## SiO2 on 4H-SiC(1-100), interstitial C (charge +2; 0.9 Å into the 4H-SiC from the interface; nearest its centre are C at 0.0 Å, C at 1.5 Å and C at 1.5 Å) in a stack
PBEsol on HSE06 geometries results
remark: atoms' shifts narrowly missed their lab check; one small model of the interface; includes a wider rearrangement of the stack; atoms move off their sites
initial-state C 1s core-electron binding energy shift (ΔCEBE) induced by the defect on one atom lying 1.5 Å from its centre, the 3rd of 3 classes at that radius from highest to lowest value: 1.10 eV
defect-induced C 1s core-level binding energy shift (initial-state approximation, single atom at 1.5 Å from the defect centre, 2nd highest in value of 3 groups there): 2.00 eV
defect-induced ΔE$_B$(C 1s) (initial state, one atom 1.5 Å from the defect center, highest of 3 distinct values there): 2.31 eV
initial-state Si 2p binding energy shift due to the defect, for a single atom 2.4 Å from the defect centre: 2.69 eV
defect-induced Si 2p XPS binding energy shift in the initial-state approximation, averaged over 2 atoms located 2.6 Å from the center of the defect: 1.06 eV
initial-state O 1s binding energy shift due to the defect, for a single atom 2.6 Å from the defect centre: 2.23 eV